Calculated properties

## aqueous half-reaction [Cu(C6H6NO6)(H2O)2]⁻ + e⁻ ⇌ [Cu(C6H6NO6)(H2O)]²⁻ + H2O, ligand, in any protonation state: nitrilotriacetate
PBE0-D3(BJ)/SMD//B3LYP-D4 with no outer waters and a literature proton hydration energy results
remark: the same calculation in ωB97M-V/SMD missed its lab check; the method's mean absolute error on like measurements is 0.38 V
standard reduction potential E° versus the standard hydrogen electrode: -0.51 V

## aqueous [Fe(CN)2(H2O)4]⁺/[Fe(CN)2(H2O)4] redox couple, ligand, in any protonation state: cyanide
PBE0-D3(BJ)/SMD//B3LYP-D4 with 12 explicit outer waters results
remark: the method's mean absolute error on like measurements is 0.19 V
standard reduction potential E° versus the standard hydrogen electrode: 1.11 V

## electrode reaction [AsO2(C2O4)(OH)]²⁻ + 2H⁺ + 2e⁻ ⇄ [AsO(C2O4)(OH)]²⁻ + H2O (aqueous), ligand, in any protonation state: oxalate
LC-ωPBE-D3(BJ)/SMD//B3LYP-D4 with no outer waters results
remark: the same calculation in ωB97M-V/SMD missed its lab check; the method's mean absolute error on like measurements is 0.44 V
standard reduction potential E° versus the standard hydrogen electrode: 0.40 V